Simulation summary

HSE gives interstitial O near the interface of amorphous Al2O3 on amorphous In3GaZn2O8 (1.3 Å into the amorphous Al2O3 from interface 1, bonded to 2 O at charge +2, bonded to 3 Al at charge -2) (remark: one site in one model; includes a wider rearrangement of the stack; not converged with the cell's size; its depth differs with its charge; this method missed its lab check) a defect effective U parameter centered on charge state +1 of 1.41 eV.
TASK predicts that the Si vacancy (V_Si) near the SiO2/4H-SiC(11-20) interface (interface 2, site 0.7 Å inside 4H-SiC, with 3 C and 1 O nearest neighbours bonded) (remark: one site in one model; the defect moves or rebonds away from this site; includes a wider rearrangement of the stack; its rebonding leaves an atom further out short of a bond; a broken-symmetry spin state; the same calculation in HSE06 missed its lab check) has a defect effective U parameter centered on charge state 0 of -0.95 eV and a defect effective U parameter centered on charge state -1 of 1.03 eV.
HSE predicts that a Ga vacancy near the interface of SiO2 on the polar faces of GaN (1.2 Å into the GaN from interface 2, the N face, (000-1), of GaN against SiO2, at a site bonded to 4 N) (remark: one site in one model; the defect moves or rebonds away from this site; not converged with the cell's size; an unsure charge correction; this method missed its lab check) has a defect effective U parameter centered on charge state -2 of 0.21 eV.
TASK gives interstitial O atom in the vicinity of the a-La2O3/a-SiO2 interface (interface 1, depth 5.3 Å into a-La2O3, CN(La) = 3 and CN(O) = 1 for charge +2, CN(La) = 4 for charge -2) (remark: one site in one model; the same calculation in HSE06 missed its lab check) a defect effective U parameter centered on charge state +1 of -1.09 eV.
HISS gives interstitial oxygen in amorphous InGaZnO4 (at a site where it rests at charge 0 as a peroxide ion, with O bonded to Ga at 1.86 Å, Ga at 2.25 Å, and O bonded to Zn at 1.92 Å) (remark: a learned potential made the glass; not checked against measurements, and a related check on crystals missed; a single hole may be bound too weakly; one site in one model; includes a lasting rearrangement of the glass) an effective electron–electron correlation energy U of -0.28 eV.
DD-PBE0 predicts that interstitial O in amorphous Ga-Zn-O with an Ga/Zn atomic ratio of 1/5 (at a site where it rests at charge 0 as a peroxide ion, with O bonded to Ga at 1.93 Å, Zn at 2.03 Å, Zn at 2.18 Å, and O bonded to Zn at 2.07 Å, Ga at 2.25 Å) (remark: a learned potential made the glass; not checked against measurements, and a related check on crystals missed; a single hole may be bound too weakly; one site in one model; includes a lasting rearrangement of the glass) has an effective electron–electron correlation energy U of -0.48 eV.
HISS predicts that a regular Si atom (as a self-trapping site) near the interface of SiO2 on Si3N4 (distance to interface 1 = 5.4 Å, in a-Si3N4, N coordination number 4) (remark: one site in one model; the carrier is trapped on other atoms nearby; not converged with the cell's size; the same calculation in HSE06 missed its lab check) has a defect effective U parameter centered on charge state -1 of 0.84 eV.
HISS predicts that W_Ga point defect close to the interface of amorphous HfO2 on amorphous InGa3Zn2O8 (distance to interface 2 = 0.9 Å, in a-InGa3Zn2O8, O coordination number 4) (remark: one site in one model; includes a wider rearrangement of the stack; not converged with the cell's size) has a defect effective U parameter centered on charge state +2 of 1.11 eV.
r²SCAN gives Cu_In point defect close to the interface of amorphous HfO2 on amorphous In3GaZn2O8 (distance to interface 2 = 0.6 Å, in a-In3GaZn2O8, O coordination number 6) (remark: one site in one model; includes a wider rearrangement of the stack; involves a charge at which the stack's own anions bond to each other; not converged with the cell's size; a broken-symmetry spin state) a defect effective U parameter centered on charge state +1 of -0.94 eV.
HISS predicts that a Si vacancy near the SiO2/Si0.75Ge0.25(001) interface (Si0.75Ge0.25 strained to Si) (z = 7.8 Å into Si0.75Ge0.25, with z = 0 at interface 1, site surrounded by 1 Ge and 3 Si nearest neighbours) (remark: one site in one model; the same calculation in HSE06 missed its lab check) has a defect effective U parameter centered on charge state +1 of 0.36 eV, a defect effective U parameter centered on charge state 0 of 0.53 eV and a defect effective U parameter centered on charge state -1 of 0.42 eV.
r²SCAN gives an O vacancy near the interface of HfO2/SiO2 on the Si(110) substrate (within the amorphous SiO2 layer adjoining the upper (110) silicon surface, at a distance of 0.8 Å from interface 1, 2 Si in the site's first shell) (remark: one site in one model; the same calculation in HSE06 missed its lab check) a defect effective U parameter centered on charge state +1 of 0.15 eV.
HISS gives Al replacing Si near the interface of SiO2 on the polar Al0.25Ga0.75N surfaces (5.9 Å into amorphous SiO2 from interface 1 (metal-polar Al0.25Ga0.75N(0001)/SiO2), site bonded to 4 O) (remark: one site in one model; involves a charge at which the stack's own anions bond to each other; the same calculation in HSE06 missed its lab check) a defect effective U parameter centered on charge state 0 of 0.38 eV.
TASK predicts that oxygen vacancy near the Si4O5N2/Si(001) interface (distance to interface 1 = 4.7 Å, in a-Si4O5N2, Si coordination number 2) (remark: one site in one model; the defect moves or rebonds away from this site; its rebonding leaves an atom further out short of a bond; not converged with the cell's size; the same calculation in HSE06 missed its lab check) has a defect effective U parameter centered on charge state +1 of 0.89 eV.
HSE predicts that Ga-vacancy defect near the interface of a pseudomorphically strained In0.5Ga0.5As epilayer on InP(001) (5.2 Å from interface 1 on the In0.5Ga0.5As side, site with 4 As neighbors) (remark: one site in one model; the defect moves or rebonds away from this site; not converged with the cell's size; a broken-symmetry spin state; this method missed its lab check) has a defect effective U parameter centered on charge state 0 of -0.39 eV.
HISS predicts that the nitrogen-on-oxygen substitutional defect in amorphous indium-gallium-zinc oxide (In:Ga:Zn molar ratio of 1:4:1) (O site, d(Ga–O) = 1.85, 1.91, 2.01 Å in the defect-free cell) (remark: a learned potential made the glass; not checked against measurements, and a related check on crystals missed; a single hole may be bound too weakly; one site in one model; includes a lasting rearrangement of the glass) has an effective electron–electron correlation energy U of -0.92 eV.
TASK predicts that the Si vacancy (V_Si) near the Al2O3/4H-SiC(0001) interface (Si face ((0001)) of 4H-SiC in contact with Al2O3, interface 1, 0.8 Å in on the 4H-SiC side, 3 C + 1 O neighbours bonded) (remark: one site in one model; the defect moves or rebonds away from this site; a broken-symmetry spin state; the same calculation in HSE06 missed its lab check) has a defect effective U parameter centered on charge state +1 of 0.17 eV.